Simulation summary

Ca4Pd2Au [R-3m] by HSE06 hybrid DFT (remark: doubtful: it includes the strain energy of another functional's geometry) => ΔEf -0.65 eV atom⁻¹
orthorhombic In3GaAs2Sb2 [Fmm2] by DFT (PBEsol) => ΔEf -0.13 eV atom⁻¹
TaNbN2 [P3m1] by r2SCAN meta-GGA => ΔEf -1.28 eV atom⁻¹
hexagonal Sc3Hf3MnTeSe [P-6] by rVV10 => ΔEf -0.55 eV atom⁻¹
tetragonal YNiB4 [I4/mmm] by PET-OMat-S (machine-learned potential) => ΔEf -0.57 eV atom⁻¹
monoclinic BiSbSTeSe [Cm] by DFT-LDA (remark: doubtful: it includes the strain energy of another functional's geometry) => ΔEf -0.24 eV atom⁻¹
rhombohedral LiFeHf2O6 [R3] by HSE06 hybrid DFT (remark: doubtful: two programs disagree under PBEsol) => ΔEf -2.84 eV atom⁻¹
CoNiAs [Pnma] by DFT-LDA (remark: doubtful: it includes the strain energy of another functional's geometry) => ΔEf -0.23 eV atom⁻¹
rhombohedral CrSb3S8 [R-3m] by r²SCAN+rVV10 => ΔEf -0.46 eV atom⁻¹
trigonal RbCdInI6 [P312] by LAK (remark: doubtful: it includes the strain energy of another functional's geometry) => ΔEf -1.08 eV atom⁻¹
monoclinic iron(II) pyrophosphate (Fe2P2O7) [C2/m] by DFT (PBEsol) => ΔEf -1.82 eV atom⁻¹
NaTaN2 [I-42d] by DFT (PBEsol) => ΔEf -0.95 eV atom⁻¹
orthorhombic Ga5N3Se2S [Pmm2] by HSE06 hybrid DFT (remark: doubtful: it includes the strain energy of another functional's geometry) => ΔEf -0.45 eV atom⁻¹
hexagonal Zr6GaBi2 [P-62m] by PET-OMat-S (machine-learned potential) => ΔEf -0.41 eV atom⁻¹
hexagonal Hf2PdP2 [P63/mmc] by r²SCAN+SOC (remark: doubtful: it includes the strain energy of another functional's geometry) => ΔEf -1.13 eV atom⁻¹
orthorhombic SrLa2Ir6Si6 [Fmmm] by BLYP (remark: doubtful: it includes the strain energy of another functional's geometry) => ΔEf -0.88 eV atom⁻¹